MgCl(NCO) → MgCl + NCO (gas phase) / ωB97M-V//ωB97X-D3(BJ) (remark: not checked against measurements) / bond dissociation energy at 0 K 4.75 eV
Mo2 cluster on H-terminated Si(111) (one H per top Si atom), lowest-energy structure found, surface reactions included / r²SCAN+rVV10 (remark: it reacts with the surface, and a lower structure may well be missing) / shortest Mo-Mo distance within the cluster 2.16 Å / shortest distance to a surface H atom 1.73 Å / net Bader charge on the cluster 1.37 e / net Hirshfeld spin moment on the cluster 0.0 μB / adhesion energy against the free cluster frozen in this shape (positive if bound) 3.65 eV
dried a-SiO$_{2}$ slab with a free OH coverage of 1.4 nm⁻² and strained Si exposed at the surface, C atom (in C3H7Cl2Si; bonded to 3 H and C) of reacted Si(nPr)Cl3 (split into C3H7Cl2Si (on O) and Cl (on Si)), adsorbate coverage of 0.69 per nm² / r²SCAN ΔSCF on r²SCAN+rVV10 geometries (remark: not checked against measurements; one small patch, and a learned potential made the glass; the surface is metastable, as it has a lower form; other products may be lower) / core-level C 1s binding-energy shift (relative to C bonded to 3 H and C in gaseous Si(nPr)Cl3) -0.34 eV / initial-state part of the C 1s shift (relative to C bonded to 3 H and C in gaseous Si(nPr)Cl3) 0.12 eV / final-state (screening) part of the C 1s shift (relative to C bonded to 3 H and C in gaseous Si(nPr)Cl3) -0.46 eV
HF$_{2}$⁻-mediated Si–Ge bond scission in the SiGe model cluster SiH$_{2}$(OH)-Ge(GeH$_{3}$)$_{3}$ in water, 3 additional explicit H₂O, etchant at 1 mol L⁻¹, associative reaction path / r²SCAN-D4/SMD//B3LYP-D4 (remark: this method missed its lab check) / Gibbs energy of the reactant complex relative to the separated reactants (25 °C) 15.6 kJ/mol / Gibbs energy of the first transition state relative to the separated reactants (Si-F forms and 2 H transfers, 25 °C) 46.1 kJ/mol / Gibbs energy of the first intermediate relative to the separated reactants (adduct, 25 °C) 32.4 kJ/mol / Gibbs energy of the second intermediate relative to the separated reactants (with the bond broken and a new group on the center, 25 °C) 3.9 kJ/mol / Gibbs energy of the third transition state relative to the separated reactants (H transfer, 25 °C) 2.8 kJ/mol / Gibbs energy of the product complex relative to the separated reactants (25 °C) -72.8 kJ/mol
SrTiO$_{3}$ (Pm$\bar{3}$m, #221), cubic perovskite lattice, sheared along [1$\bar{1}$0] on the (110) plane, other strains unconstrained / r²SCAN (remark: in r2SCAN the structure is unstable, or nearly so, even before it's strained) / shortest Ti-O distance (among the unstrained crystal's neighbours, at the highest stress) 1.8 Å / longest Ti-O distance (among the unstrained crystal's neighbours, at the highest stress) 2.39 Å / shortest Sr-O distance (among the unstrained crystal's neighbours, at the highest stress) 2.63 Å / longest Sr-O distance (among the unstrained crystal's neighbours, at the highest stress) 3.13 Å
4H-SiC (P63mc), interstitial N, net spin 1 μB at charge 0 and 0 μB at charge -1, in a metastable form at charge -1 / DD-r²SCAN / transition level above valence band (0/-1) 2.60 eV / transition level below conduction band (0/-1) 0.90 eV
the first transition state in the aqueous cleavage of the Ga-P bond of GaCl2(H2O)-PH2 (a cluster model of GaP) by water, 3 further explicit waters, in pure water, hydrolysis; at this point: H transfer / ωB97M-V/SMD//B3LYP-D4 / Ga-P Wiberg bond order (bond to the leaving group) 0.79 / intrinsic atomic orbital charge on the central Ga 0.84 e / intrinsic atomic orbital charge on the leaving P 0.07 e
NaCl (Fm$\bar{3}$m, #225), (211) facet, slab thickness 16.0 Å, 1×1 surface unit cell, geometry optimized, interplanar distance at the cut 1.14 Å, mixed Na/Cl termination on both faces, Na at depth 1.71 Å from the uppermost atom / r²SCAN / outward displacement from the bulk site 0.19 Å / lateral displacement from the bulk site 0.24 Å / Bader charge 0.88 e / shortest Na-Cl distance 2.648 Å
amorphous In-Ga-Zn oxide (In:Ga:Zn = 10:1:1), O atom (bonded to 4 In; 3.53 Å from the defect) at an O vacancy holding two H (charge +2; as one H on metal and a hydroxyl; the missing O was bonded to 2 In, 1 Ga and 1 Zn; nearest metals In at 2.1 Å, Zn at 2.2 Å, In at 2.2 Å, Ga at 2.4 Å and Ga at 3.7 Å) / r²SCAN (remark: not checked against measurements; a learned potential made the glass; without the cell's charged background, about 0.2 eV higher per unit of positive charge; with the core hole its sign may differ) / initial-state O 1s binding-energy shift (relative to its element's mean in the defect-free film) -0.12 eV / initial-state O 1s binding-energy shift (relative to the same atom without the defect) 0.26 eV
otherwise Cl-covered Si(001) with a (2×1) reconstruction, reaction C2H4(g) → C2H4* (addition to dangling bonds; one C atom bonds to each site) at the two atoms of one dimer (bare Ge and bare Ge), slab model with a 2.36 nm² lateral cell / transition-state theory on r²SCAN+rVV10 (remark: this method missed its lab check on barriers) / log10 of the rate of crossing the barrier in s⁻¹ (from the gas at 1 Torr, per free site, 800 °C) 4.6 / log10 of the rate of crossing the barrier in s⁻¹ (from the gas at 1 Torr, per free site, 1000 °C) 4.2 / log10 of the rate constant of crossing the barrier in s⁻¹ (from the adsorbed state, 400 °C) 10.5 / log10 of the rate constant of crossing the barrier in s⁻¹ (from the adsorbed state, 600 °C) 10.9 / log10 of the rate constant of crossing the barrier in s⁻¹ (from the adsorbed state, 800 °C) 11.2 / log10 of the rate constant of crossing the barrier in s⁻¹ (from the adsorbed state, 1000 °C) 11.4
amorphous phase of In-Ga-Zn-O with 1:1:4 cation stoichiometry, Ga atom (neighbours O at 1.84, 1.90 and 1.94 Å; nearest metal Zn at 2.76 Å; 1.66 Å from the defect) with the most spin in its sphere at an O vacancy (charge +1; the missing O was bonded to 1 Ga and 3 Zn; nearest metals Ga at 1.7 Å, Zn at 1.7 Å, Zn at 2.2 Å, Zn at 2.6 Å and Zn at 2.9 Å) / HSE06 on r²SCAN geometries (remark: a learned potential made the glass; this form is never the stable one in HSE06) / net s spin on the atom (in its PAW sphere) 0.130 electrons / net p spin on the atom (in its PAW sphere) 0.132 electrons / net d spin on the atom (in its PAW sphere) 0.003 electrons
OH⁻-mediated Ge–Si bond scission in the SiGe model cluster Ge(OH)$_{3}$-SiH$_{3}$ in water, 3 additional explicit H₂O, etchant at 1 mol L⁻¹, associative reaction path / DLPNO-CCSD(T)/CBS//B3LYP-D4 plus ωB97M-V/SMD solvation (remark: this method missed its lab check; ωB97M-V's barriers for Ge and SiGe are far above those from measured etch rates) / Gibbs energy barrier at 25 °C (largest rise from the reactants or any minimum reached first) 86.6 kJ/mol / log10 of the Eyring rate per bond in s⁻¹ (25 °C, 1 mol/L of etchant) -2.4
missing oxygen atom in a low-density amorphous InGaZnO$_{4}$ network of 5.53 g/cm³, Δμ = 0 relative to ½O$_{2}$, E$_{F}$ = CBM, sample 4 with 168 atoms / DD-PBE0 (remark: a learned potential made the glass; not checked against measurements; corrected for the glass's own relaxation) / formation energy at the most stable site (charge +2) 3.66 eV
amorphous In-Ga-Zn oxide (In:Ga:Zn = 2:1:1), O atom (bonded to 1 In, 1 Ga and 1 Zn; 2.94 Å from the defect) at an O vacancy (charge 0; the missing O was bonded to 2 In and 2 Zn; nearest metals Zn at 1.6 Å, In at 1.9 Å, In at 2.2 Å, Zn at 2.4 Å and In at 3.5 Å) / r²SCAN (remark: not checked against measurements; a learned potential made the glass; with the core hole its sign may differ) / initial-state O 1s binding-energy shift (relative to its element's mean in the defect-free film) -0.14 eV / initial-state O 1s binding-energy shift (relative to the same atom without the defect) 0.24 eV
aqueous-phase [Sn(C$_{2}$H$_{6}$O$_{7}$P$_{2}$)(OH)$_{2}$(H$_{2}$O)$_{2}$], octahedral, singlet, ligand bound by 2 phosphoryl O, protonated at alcohol O and phosphoryl O ×2; ligand, in any protonation state: 1-hydroxyethane-1,1-diphosphonate / B3LYP-D4/C-PCM with no outer waters / O-H bond length of the most positive H 0.975 Å / zero-point energy 485.5 kJ/mol / coordination number of Sn 6
Ca-doped polar orthorhombic Hf$_{0.5}$Zr$_{0.5}$O$_{2}$ (Pca2₁) with Ca on 3.12% of cation sites and charge-compensating vacancies on 1.56% of O sites, one Zr$_{16}$Hf$_{15}$CaO$_{63}$ quasi-random supercell as a single-domain (001) film, equibiaxial strain of -1%, Voigt axes set with 1 on the long axis and 3 on the polarization vector counted from the fluorite structure / r²SCAN+rVV10 (remark: not checked against measurements) / elastic constant C11 412 GPa / elastic constant C22 393 GPa / elastic constant C33 401 GPa / elastic constant C23 138 GPa / elastic constant C13 132 GPa / elastic constant C12 176 GPa